zinc selenide (ZnSe) (F4̄3m), Be_Zn at the ISF on the (111) plane, defect charge of 0; r²SCAN; Bader charge of Be (on the site nearest the fault plane) 1.64 e; distance from Be to its nearest atom (on the site nearest the fault plane) 2.287 Å; Bader charge of Be (far from the fault) 1.64 e; distance from Be to its nearest atom (far from the fault) 2.285 Å; relaxation volume (far from the fault) -12.2 Å³
tantalum (Ta) (Im3̄m), substitutional Be solute on the Ta site at a coherent (112) twin boundary, after a lateral shift from the ideal structure; r²SCAN; Bader charge of Be (on the site nearest the fault plane) 0.13 e; distance from Be to its nearest atom (on the site nearest the fault plane) 2.749 Å; Bader charge of Be (far from the fault) 0.06 e; distance from Be to its nearest atom (far from the fault) 2.797 Å; relaxation volume (far from the fault) -6.6 Å³
wurtzite beryllium oxide (P6₃mc), fluorine–hydrogen defect pair (F_O–Hᵢ), charge 0, atom: Be with 1 F at 1.56 Å and 3 O at 1.62 Å, 1.6 Å from the defect; r²SCAN; Bader charge of Be (ground state) 1.73 e; change in the Bader charge of Be (from the perfect crystal) 0.01 e
rhodium metal (Rh) (Fm3̄m), (111) cleavage through a layer of substitutional Be on Rh sites, Γ_Be = 4.0 nm⁻² (1 per 4 primitive 2D cells), cell charge q = 0, cut between atomic planes spaced by 2.19 Å, post-cleavage state with Be on the geometry-optimized surface; r²SCAN; Bader charge of Be 1.38 e; shortest Be-Rh distance 2.431 Å; height of Be above the outermost host atom -0.24 Å
Be interstitial in a-Si₃N₄, total cell charge +1, mean over cells of the lowest-energy site; r²SCAN (remark: a learned potential made the glass; the guest binds to a flaw of the glass in some cells; charge or spin leaves the guest in some cells); Bader charge of Be 1.72 e; net spin moment 1 μB
gallium antimonide (GaSb) (F4̄3m), substitutional Be on the Ga sublattice at an anti-phase boundary on (110), defect charge of -1; r2SCAN (VASP); Bader charge of Be (on the site nearest the fault plane) 1.4 e; shortest Be-Ga distance (on the site nearest the fault plane) 2.275 Å; displacement of Be off its site (on the site nearest the fault plane) 0.14 Å; Bader charge of Be (far from the fault) 1.4 e; shortest Be-Sb distance (far from the fault) 2.484 Å; displacement of Be off its site (far from the fault) 0.01 Å
ruthenium (Ru) (P6₃/mmc), Ru-site Be at the energy barrier top for 1/3[11̄00] shear on (0001); r²SCAN; Bader charge of Be (on the site nearest the fault plane) 1.37 e; distance from Be to its nearest atom (on the site nearest the fault plane) 2.589 Å; Bader charge of Be (far from the fault) 1.42 e; distance from Be to its nearest atom (far from the fault) 2.625 Å; relaxation volume (far from the fault) -3.0 Å³
gallium nitride (GaN) (P6₃mc), Be_Ga at the (112̄0) prismatic stacking fault, displacement vector 1/2[11̄01], charge state -1; r²SCAN; Bader charge of Be (on the site nearest the fault plane) 1.73 e; distance from Be to its nearest atom (on the site nearest the fault plane) 1.785 Å; Bader charge of Be (far from the fault) 1.74 e; distance from Be to its nearest atom (far from the fault) 1.827 Å
Be interstitial in a-InGaZnO₄, charge state +2, averaged over cells; r²SCAN (remark: a learned potential made the glass); Bader charge of Be (at the transition state of migration) 1.75 e; net spin moment (at the transition state of migration) 0 μB; distance from Be to its nearest atom (at the transition state of migration) 1.52 Å; strain energy of the glass (at the transition state of migration) 4.32 eV
copper (Cu) (Fm3̄m), substitutional Be on the Cu site at the (111) extrinsic stacking fault; r²SCAN; Bader charge of Be (on the site nearest the fault plane) 1.26 e; distance from Be to its nearest atom (on the site nearest the fault plane) 2.495 Å; Bader charge of Be (far from the fault) 1.26 e; distance from Be to its nearest atom (far from the fault) 2.492 Å; relaxation volume (far from the fault) -2.8 Å³